DFT results

formula; space group; system; theory; remark; result; observed
HfReSe2Te2; P-6m2; -; LDA; without LO-TO splitting; highest-frequency Γ mode without LO–TO splitting 252 cm⁻¹; -
KRbIn2As2O; Cm; -; HSE06; -; cell volume per atom 27.2 Å^3/atom; -
AgAl2Ta; P4/mmm; -; r²SCAN; -; "unit cell dimension a 2.843 angstrom; unit cell dimension c 8.107 angstrom; calculated density 8.690 g/cm³; ⟨d_NN⟩ 2.843 angstrom"; -
wurtzite CdS; -; uniaxial strain ∥ [0001]: -2%; r2SCAN+D3(BJ)-ATM; -; "lowest optical phonon frequency at Γ (imaginary shown as negative) 40.67 cm⁻¹; direction-averaged optical dielectric constant 5.391; directionally averaged long-wavelength refractive index 2.322"; "unstrained CdS (P63mc): electronic permittivity 5.27 (298 K); unstrained CdS (wurtzite, P63mc): refractive index 2.506 (at 589 nm, 293 K)"
ordered In0.75Al0.25P0.25As0.75; R3m; uniaxial strain ∥ [1-100]: +1.5%; r²SCAN; -; lowest optical phonon frequency at Γ (imaginary shown as negative) 38.60 cm⁻¹; -
ordered Mg0.6Zn0.4Se0.4Te0.6; R3m; -; HSE06; -; calculated band-gap energy 1.88 eV; -
CuO3Se; P-1; -; CHGNet 0.3.0+D3(BJ) (machine-learned potential); not the ground state; lowest optical phonon frequency at Γ (imaginary shown as negative) 79.29 cm⁻¹; -
TaNb3AsBi3; Pmm2; +2.4% uniaxial strain along [010], other dimensions held; MACE-MPA-0 (machine-learned potential); -; "strain energy 7.476 meV/atom; uniaxial normal stress (compression negative) 4.345 GPa"; -
ordered TaCuSiAs0.5P0.5; P4mm; -; AM05; -; cell volume per atom 14.2 Å^3/atom; -
IrTa2Ti; Fm-3m; -; PBEsol; -; "average DOS within approximately ±0.2 eV of the Fermi level 0.658 states/eV per atom; mean Fermi velocity ⟨v_F⟩ 4.097 10⁵ m/s; G_Hill 84.76 GPa; isotropic Young's modulus in the Voigt–Reuss–Hill (VRH) scheme 227.2 GPa; C11 360.3 GPa; C12 175.6 GPa"; -
Al6AsPS4; C2/m; -; r²SCAN; -; formation enthalpy -0.57 eV per atom; -
ordered Cd0.5Hg0.5Se0.5Te0.5; R3m; -; GAM; without LO-TO splitting; highest-frequency Γ mode without LO–TO splitting 147 cm⁻¹; -
NbTa2W5; I4/mmm; -; r²SCAN; -; formation enthalpy -0.08 eV per atom; -
LiSnTi2; Cmmm; -; PBEsol+DMFT; -; "maximum long-time d-shell magnetic moment in the paramagnetic phase 0.432 μ_B; largest instantaneous d-shell magnetic moment 1.733 μ_B; quasiparticle mass enhancement 1.410"; -
Br4HgV; C2/m; -; rVV10; not the ground state; lowest optical phonon frequency at Γ (imaginary shown as negative) 37.74 cm⁻¹; -
B4Ga3Sb7; R3m; -; PBEsol; -; "C33 168.9 GPa; C44 38.26 GPa; ν_VRH 0.250; Vickers hardness (empirical model) 6.531 GPa; polycrystalline longitudinal sound velocity 4.674 km s⁻¹; polycrystalline transverse sound velocity 2.699 km s⁻¹"; -
As2Ba; P21/m; keeping the CaAs2 lattice; r²SCAN; without LO-TO splitting; highest-frequency Γ mode without LO–TO splitting 279 cm⁻¹; -
La2AsSe; P4/mmm; -; PBEsol; -; formation enthalpy -1.83 eV per atom; -
ordered NbOI0.5Br1.5; P1; uniaxial strain ∥ [010]: +2%; optB88-vdW; -; "strain energy 2.757 meV/atom; uniaxial normal stress (compression negative) 1.814 GPa"; -
KN3; R-3m; -; r2SCAN+D4; -; calculated band-gap energy 4.75 eV; -
AlCaIr2Zr; I-4m2; -; LDA; -; formation enthalpy -0.71 eV per atom; -
AgAu3Ca2In2; P-4m2; -; PBEsol; -; "average DOS within approximately ±0.4 eV of the Fermi level 0.379 states/eV per atom; highest phonon frequency at q = 0 for the cell used in the calculation 206.5 cm⁻¹; excess enthalpy over a mechanical mixture of Fm-3m CaAg2In and Fm-3m CaAu2In -4.677 meV/atom"; -
CuInSe2; R-3m; -; rev-vdW-DF2; doubtful: the pseudopotential, basis or grid may have caused an error; lowest optical phonon frequency at Γ (imaginary shown as negative) 76.98 cm⁻¹; -
D023 InPd3; -; uniaxially strained by +2% along [001], zero transverse strain; PET-OMat-S (machine-learned potential); -; lowest optical phonon frequency at Γ (imaginary shown as negative) 87.87 cm⁻¹; -
Pb7S5Se2; R-3m; -; PBEsol; -; formation enthalpy -0.56 eV per atom; -
AcInTe2; P21/m; -; PBEsol; -; "lowest optical phonon frequency at Γ (imaginary shown as negative) 44.49 cm⁻¹; direction-averaged optical dielectric constant 14.52; directionally averaged long-wavelength refractive index 3.810"; -
ordered Ga0.2In0.8P0.4As0.6; Imm2; under biaxial strain of +3% in the (001) plane; PBEsol; without LO-TO splitting; highest-frequency Γ mode without LO–TO splitting 303 cm⁻¹; -
CaN2Zr; R-3m; P = 4 GPa; WC; without LO-TO splitting; highest-frequency Γ mode without LO–TO splitting 620 cm⁻¹; -
S2Te2TiW; P3m1; -; PBEsol+DMFT; -; "maximum long-time d-shell magnetic moment in the paramagnetic phase 0.155 μ_B; largest instantaneous d-shell magnetic moment 1.534 μ_B; quasiparticle mass enhancement 1.120"; -
ScAsS2; P1; -; RPA@r2SCAN; doubtful: it includes the strain energy of another functional's geometry; formation enthalpy -1.41 eV per atom; -
Ag2Br2Cl2Hg; C2; -; GFN1-xTB (tight binding); doubtful: it relaxed to a cell whose proportions differ from the given one's by over 8%; cell volume per atom 32.3 Å^3/atom; -
BaRuCdH6; Cm; -; PBEsol; -; formation enthalpy -0.31 eV per atom; -